Crystal & Space group & Case & Theory & Remark & Result \\
\hline
VO$_2$ & P$\bar{1}$, #2 & (010)-oriented surface, film thickness 5.0 Å & r²SCAN & - & surface energy 0.58 J/m2 \\
HfZr5C3O2 & Cm & - & r²SCAN & - & bulk modulus 194 GPa \\
Sc$_4$RhPd$_2$Ag & R$\bar{3}$m, #166 & - & SevenNet-0 (machine-learned potential) & - & volume 18.4 Å³/atom \\
Fe3CoNi4 & R3m & Cu substituting for Ni (site 3 of 4), 6.25% Cu & r²SCAN & - & density of states within about 0.4 eV of the Fermi level 0.859 states/eV per atom; spin polarisation near the Fermi level -69.24 %; net spin moment of the cell 49.66 μB; largest spin moment on one atom 2.798 μB \\
RaCd$_2$P$_2$ & I4/mmm, #139 & (100)-oriented surface, film thickness 8.5 Å & HSE06 & - & theoretical band gap 0.46 eV \\
ordered In$_{0.75}$Al$_{0.25}$As & I$\bar{4}$2m, #121 & sulfur substituting for arsenic, substitution level 1/16 & HSE06 & - & substitution energy 0.40 eV \\
AuAg$_2$ & Immm, #71 & (100)-oriented surface, film thickness 7.1 Å & r²SCAN & - & work function 4.41 eV \\
alpha-LiMgN & F$\bar{4}$3m, #216 & (110)-oriented surface, film thickness 3.5 Å & PBEsol & - & ionization energy 3.42 eV \\
ordered MgTe$_{0.25}$S$_{0.75}$ & Amm2, #38 & - & LDA (VWN) & doubtful: it includes the strain energy of another functional's geometry & energy of mixing from MgTe and MgS in the P42/mnm structure 33.61 meV/atom \\
La$_2$Ru$_2$Cd & Immm, #71 & - & r²SCAN & - & density of states within about 0.4 eV of the Fermi level 0.766 states/eV per atom \\
PdZn8 & I4/mmm & neutral H interstitial, 27-atom cell & r2SCAN+SOC & - & density of states within about 0.4 eV of the Fermi level 0.248 states/eV per atom \\
Fe$_2$Nb$_2$O$_7$ & C2/m, #12 & (010)-oriented surface, film thickness 8.1 Å & MVS & - & ionization energy 4.53 eV \\
RuNi$_2$Cu & P$\bar{6}$m2, #187 & - & PBEsol & - & energy of formation 0.10 eV/atom \\
MnFe$_3$Co$_4$Ni$_8$ & Pmm2, #25 & - & r²SCAN & - & density of states within about 0.4 eV of the Fermi level 0.609 states/eV per atom; spin polarisation near the Fermi level -52.55 %; largest spin moment on one atom 3.568 μB \\
Cu$_3$P$_2$O$_8$ & R3, #146 & arsenic substituting for phosphorus (site 1 of 2), substitution level 1/4 & B1WC & not the ground state; doubtful & theoretical widest gap near the Fermi level 2.593 eV \\
Pb5S2I6 & C2/m & sheet, 3 layers & HSE12s & - & mean electron mass 0.40 m_e \\